When an In atom (with a share of the trapped electrons; neighbours O at 2.12, 2.26, 2.29 and 2.48 Å; nearest metal In at 2.89 Å; 1.85 Å from the defect) at an O vacancy (charge 0; the missing O was bonded to 2 In and 1 Ga; nearest metals In at 1.9 Å, In at 2.0 Å, Ga at 2.9 Å, Zn at 3.9 Å and Zn at 4.0 Å) in InGaZnO4 in a low-density amorphous state at 5.53 g/cm³ is calculated with LAK ΔSCF on r²SCAN geometries (remark: not checked against measurements; a learned potential made the glass), the core-electron binding energy shift ΔCEBE of In 3d from the In mean in the defect-free film is -0.05 eV.